Calculations on VZr8 (I4/mmm) with r²SCAN (remark: not the ground state; doubtful) yield a formation energy of 0.1 eV per atom.

Calculations on Mo3SSe7Sn (Pm) with DFT-LDA (remark: doubtful: it includes the strain energy of another functional's geometry) yield a formation energy of -0.5 eV per atom.

With GGA-PBEsol, we obtain for HfNi6Zn (P-6m2) a formation energy of -0.3 eV per atom.

Calculations on CoNbSi (P-62m) with OFR2 (remark: doubtful: it includes the strain energy of another functional's geometry) yield a formation energy of -0.5 eV per atom.

Calculations on Ba2Ag2ZnO2S2 (I4/mmm) with DFT-LDA yield a formation energy of -1.7 eV per atom.

With r²SCAN, we obtain for FeTi5 (Cmmm) a formation energy of 0.0 eV per atom.

Calculations on BaBr2HgO2Pb (Cm) with vdW-DF-C09 yield a formation energy of -1.7 eV per atom.

Calculations on C2GeSi2Sn (I-4m2) with DFT-LDA (remark: doubtful: it includes the strain energy of another functional's geometry) yield a formation energy of 0.5 eV per atom.

With DFT-LDA, we obtain for CV2 (P-3m1) (remark: doubtful: it includes the strain energy of another functional's geometry) a formation energy of -0.5 eV per atom. In the lab, CV2 (phase not stated) shows a formation enthalpy of -147.5 kJ/mol (298 K).

With TM, we obtain for AuGaHg2Te4 (I-42m) (remark: doubtful: it includes the strain energy of another functional's geometry) a formation energy of -0.1 eV per atom.

Calculations on As2BeCs4 (R-3m) with mBEEF yield a formation energy of -0.5 eV per atom.

Calculations on Cd2PbSiAs4 (I-42m) with DFT-LDA (remark: doubtful: it includes the strain energy of another functional's geometry) yield a formation energy of 0.0 eV per atom.